Simulation summary

Task: estimate the PET-OMat-S (machine-learned potential) result for half-Heusler PtScSb (F$\bar{4}$3m).
Answer: formation energy from the elements -1.15 eV/atom

Task: estimate the PET-OMat-S (machine-learned potential) result for ZrNbV$_4$ intermetallic (F$\bar{4}$3m).
Answer: formation energy from the elements 0.00 eV/atom

Task: estimate the HSE06 hybrid DFT result for In$_5$Ga$_2$P$_7$ (indium gallium phosphide) (I$\bar{4}$m2).
Answer: formation energy from the elements -0.37 eV/atom

Q: What does HSE06 hybrid DFT give for Mo$_3$Se$_4$Te$_2$ (P$\bar{3}$m1) (remark: doubtful: it includes the strain energy of another functional's geometry)?
A: The formation energy from the elements is -0.32 eV/atom.

Q: What does rMS-RPBEl give for ZrV$_5$C$_6$ (zirconium vanadium carbide) (P4/mmm) (remark: doubtful: it includes the strain energy of another functional's geometry)?
A: The formation energy from the elements is -0.42 eV/atom.

Task: estimate the DFT (PBEsol) result for BaSrZnAsSb (Pm).
Answer: formation energy from the elements -0.87 eV/atom

Task: estimate the r2SCAN meta-GGA result for Li$_6$InSn intermetallic (P$\bar{6}$m2).
Answer: formation energy from the elements -0.30 eV/atom

Task: estimate the RPA@r2SCAN result for B$_2$NP (Pmn2$_1$).
Answer: formation energy from the elements -0.38 eV/atom

Q: What does HSE06 hybrid DFT give for YScTi intermetallic (I4mm) (remark: doubtful: it includes the strain energy of another functional's geometry)?
A: The formation energy from the elements is 0.23 eV/atom.

Q: What does HSE06 hybrid DFT give for BaScCuTe3 (P21/m) (remark: doubtful: it includes the strain energy of another functional's geometry)?
A: The formation energy from the elements is -1.38 eV/atom.

Q: What does r2SCAN+D3(BJ)-ATM give for Hg3MgSe4 (R3m)?
A: The formation energy from the elements is -0.54 eV/atom.

Q: What does r2SCAN+D3(BJ) give for YScZn$_2$ intermetallic (P4/mmm)?
A: The formation energy from the elements is -0.41 eV/atom.

Q: What does DFT-LDA give for RuAu$_5$ intermetallic (Cmmm) (remark: doubtful: it includes the strain energy of another functional's geometry)?
A: The formation energy from the elements is 0.31 eV/atom.

Q: What does r2SCAN-L give for ZnMg$_5$SSe$_2$Te$_3$ (Pm) (remark: doubtful: it includes the strain energy of another functional's geometry)?
A: The formation energy from the elements is -1.10 eV/atom.

Task: estimate the HSE06 hybrid DFT result for Cs$_2$LiIrBr$_6$ (cesium lithium iridium bromide) (P$\bar{3}$m1) (remark: doubtful: it includes the strain energy of another functional's geometry).
Answer: formation energy from the elements -1.40 eV/atom

Q: What does DFT (PBEsol) give for Ga3AlAs3Sb (R3m)?
A: The formation energy from the elements is -0.26 eV/atom.